Simulation summary

formula; system; functional; remark; initial-state O 1s core-level shift (CLS) from the mean O binding energy in the defect-free film [eV]; initial-state chemical shift of the O 1s XPS binding energy from the same atom's defect-free value [eV]
amorphous InGaZnO4 of low density (4.75 g/cm³); "O atom (bonded to 1 Ga and 2 Zn; 3.85 Å from the defect) at an O vacancy (charge +2; the missing O was bonded to 1 Ga and 2 Zn; nearest metals Ga at 2.5 Å, Zn at 2.8 Å, Zn at 2.9 Å, In at 3.0 Å and Ga at 3.7 Å)"; r2SCAN meta-GGA; "not checked against measurements; a learned potential made the glass; without the cell's charged background, about 0.2 eV higher per unit of positive charge; with the core hole its sign may differ"; -0.11; 0.29
amorphous In-Ga oxide (In:Ga = 1:1); "O atom (bonded to 1 In and 2 Ga; 3.39 Å from the defect) at an O vacancy holding two H (charge +2; as one H on metal and a hydroxyl; the missing O was bonded to 1 In and 2 Ga; nearest metals Ga at 1.6 Å, In at 2.1 Å, Ga at 2.7 Å, Ga at 3.0 Å and In at 3.2 Å)"; r2SCAN meta-GGA; "not checked against measurements; a learned potential made the glass; without the cell's charged background, about 0.2 eV higher per unit of positive charge; with the core hole its sign may differ"; 0.20; 0.27
Ga₂O₃ in the amorphous state; "O atom (of a hydroxyl; neighbours Ga at 1.93 Å (which has 5 O), Ga at 1.96 Å (5 O); H at 0.981 Å; 0.98 Å from the defect) at interstitial H (charge -1; as a hydroxyl; nearest metals Ga at 2.4 Å, Ga at 2.5 Å, Ga at 2.5 Å, Ga at 2.6 Å and Ga at 2.7 Å)"; r2SCAN meta-GGA; "not checked against measurements; a learned potential made the glass; metals trap two of the electrons, and in HSE06 such forms are almost never as stable as charge +1; includes a lasting rearrangement of the glass; without the cell's charged background, about 0.2 eV higher per unit of positive charge; with the core hole its sign may differ"; -0.29; -0.59
amorphous ternary oxide containing indium and gallium in a mole ratio of 3 to 1; "O atom (bonded to 2 In and 1 Ga; to 3 In and 1 Ga without the defect; 3.80 Å from the defect) at an O vacancy holding one H (charge -1; as H on metal; the missing O was bonded to 3 In and 1 Ga; nearest metals In at 2.1 Å, Ga at 2.2 Å, In at 2.5 Å, In at 2.7 Å and In at 3.7 Å)"; r2SCAN meta-GGA; "not checked against measurements; a learned potential made the glass; it may ionize in a larger cell; metals trap two of the electrons, and in HSE06 such forms are almost never as stable as charge +1; without the cell's charged background, about 0.2 eV higher per unit of positive charge; with the core hole its sign may differ"; 0.43; -0.07